Calculated properties

Ru(dmbd)(CO) adsorbed on Ru(10-11), dmbd: 2,3-dimethylbutadiene | rev-vdW-DF2 | shortest adsorbate-surface Ru-Ru bond length: 2.56 Å | d$_{min}$(C–Ru), adsorbate C to surface Ru: 2.11 Å | d$_{min}$(O–Ru), adsorbate O to surface Ru: 2.22 Å | longest Ru–C bond in the adsorbed species: 2.41 Å | longest C-C bond length in the adsorbate: 1.52 Å | r(C–O) within the adsorbate: 1.24 Å